LAK ΔSCF on r2SCAN geometries predicts that a random atom in low-density a-InGaZnO4 model with ρ = 5.53 g·cm⁻³ (defects: none) (remark: not checked against measurements; a learned potential made the glass) has a site-averaged Zn 2p CLS in 4-fold oxygen coordination (13 sites, site BE minus mean Zn BE in the defect-free film) of 0.00 eV and a site-averaged Zn 2p CLS in 5-fold oxygen coordination (3 sites, site BE minus mean Zn BE in the defect-free film) of 0.00 eV.